Formula, Symmetry, Case, Method, Result, measured
tetragonal ZnInAlSe₄, "I4̄, No. 82", -, hybrid DFT (HSE06), cell volume per atom 25.9 Å^3/atom, -
hexagonal LiZrPb, "P6₃/mmc, No. 194", -, DFT (r2SCAN), K_0 77 GPa, -
monoclinic BiTeI, "C2/m, No. 12", -, r²SCAN+rVV10, cell volume per atom 37.3 Å^3/atom, -
trigonal La₂SCl₂, "P3̄m1, No. 164", -, DFT (PBE), magnetic moment 0.00 Bohr magnetons per atom, -
monoclinic K₃NiF₆, "C2/m, No. 12", -, r²SCAN+U, max. atomic moment 2.22 μB; saturation magnetization 0.22 T, -
monoclinic Mn₃(BO₃)₂, "Cc, No. 9", -, hybrid DFT (HSE06), magnetic moment 0.00 Bohr magnetons per atom, -
monoclinic AgPbI₃, "P2₁/m, No. 11", -, r²SCAN+rVV10, magnetic moment 0.00 Bohr magnetons per atom, -
triclinic Ag₂PS₃, "P1̄, No. 2", start: r²SCAN, G0W0 from r²SCAN, minimum over k of E_c(k) − E_v(k) in r2SCAN-based G0W0 3.08 eV; r2SCAN-based G0W0 direct–fundamental gap difference 0.10 eV, -
tetragonal Mg₂BeTeF₄, "I4̄2d, No. 122", -, DFT (PBE), cell volume per atom 22.6 Å^3/atom, -
antiperovskite K₃AuO, -, -, DFT (r2SCAN), density 3.85 g/cm3; cohesive energy E_c 2.59 eV atom⁻¹, -
monoclinic PCl₅, "C2/m, No. 12", -, r²SCAN+D4, density 2.28 g/cm3; decomposition energy (negative if stable) -81 meV per atom, PCl5 (P4/n): density 2.12 g/cm³ (298 K)
tetragonal LiYVO₄, "P4/nmm, No. 129", -, r²SCAN+U, formation energy from the elements -2.98 eV atom⁻¹, -
tetragonal LiBaVS₄, "I4̄, No. 82", -, DFT (PBE), magnetic moment 0.00 Bohr magnetons per atom, -
rhombohedral Re₃GeAs₆, "R3̄m, No. 166", -, hybrid DFT (HSE06), calculated band gap 1.21 eV, -
CrB-type ZrSi, -, -, DFT (r2SCAN), formation energy from the elements -0.98 eV atom⁻¹, "ZrSi (FeB type, Pnma): formation enthalpy -37 kcal/mol (298 K)"
YMgRh4Bi2, P4/mmm, -, DFT (r2SCAN), density 10.91 g/cm3; cohesive energy E_c 4.44 eV atom⁻¹; density of states at the Fermi level 0.57 per eV per atom, -
LuCu5S4, P2/m, -, hybrid DFT (HSE06), calculated minimum vertical gap between the valence and conduction bands 2.24 eV; density 6.08 g/cm3; decomposition energy (negative if stable) 21 meV per atom, LuCu5S4 (hexagonal Cu5RTe4 type): density 5.77 g/cm³ (direct density measurement)
monoclinic HfZrSiO₆, "C2, No. 5", -, DFT (PBE), calculated band gap 4.36 eV, -
BaYCuCoO5, P4/nmm, -, DFT (r2SCAN), calculated band gap 0.49 eV, -
orthorhombic HfIr₂, "Pnma, No. 62", -, DFT (r2SCAN), density 19.45 g/cm3; decomposition energy (negative if stable) 64 meV per atom; cohesive energy E_c 7.72 eV atom⁻¹; density of states at the Fermi level 0.56 per eV per atom, -
monoclinic Na₂RuTaO₆, "P2₁/m, No. 11", -, DFT (r2SCAN), max. atomic moment 1.40 μB; saturation magnetization 0.00 T; FM stabilisation energy against the most favourable competing order -167 meV per magnetic atom, -
hexagonal Sc₃NiGa₃Ge₂, "P6̄2m, No. 189", -, DFT (r2SCAN), magnetic moment 0.00 Bohr magnetons per atom, -
rhombohedral MgNi₆, "R3̄, No. 148", -, DFT (r2SCAN), formation energy from the elements 0.00 eV atom⁻¹, -
TlLaOSe, P4/nmm, -, DFT (r2SCAN), calculated minimum vertical gap between the valence and conduction bands 1.53 eV, -
trigonal RbAg₃Se₂, "P3̄m1, No. 164", -, HSEsol, formation energy from the elements -0.48 eV atom⁻¹, -
cubic LaAuSn, "F4̄3m, No. 216", -, DFT (r2SCAN), formation energy from the elements -0.95 eV atom⁻¹, -
PbAl2O4, Ama2, -, DFT (PBE), magnetic moment 0.00 Bohr magnetons per atom, -
ReNi2, P63/mmc, -, DFT (r2SCAN), formation energy from the elements 0.03 eV atom⁻¹, -
rhombohedral SrCu₄As₂, "R3̄m, No. 166", -, DFT (r2SCAN), magnetic moment 0.00 Bohr magnetons per atom, -
rhombohedral Rb₂Si₄O₉, "R3̄m, No. 166", -, DFT (r2SCAN), cell volume per atom 13.2 Å^3/atom, -
TlBaBiSnTe5, Cmc21, -, hybrid DFT (HSE06), calculated band gap 0.17 eV, -
trigonal W₃Mo₂Se₆Cl₆, "P31m, No. 157", -, r²SCAN+rVV10, max. atomic moment 1.82 μB; saturation magnetization 0.00 T, -